Calculated properties

Calculations on a substitutional nickel impurity at the aluminum site in w-AlN (charge 0, spin 3/2, about C3v symmetry, nucleus: Ni with 4 N at 1.93 to 1.95 Å, part of the defect and with the most spin) with HSE06 (remark: transition-metal guests' couplings missed their lab check; much of the isotropic part may be the PAW potential's error; the orbital term is left out, and may be large) yield a smallest-magnitude principal value of the ⁶¹Ni hyperfine tensor of 57.0 MHz, a nickel-61 hyperfine interaction tensor eigenvalue of second-largest magnitude of 57.0 MHz, a largest-magnitude principal value of the ⁶¹Ni hyperfine tensor of 64.4 MHz and a core-polarization contribution to the ⁶¹Ni isotropic hyperfine coupling constant of 60.0 MHz.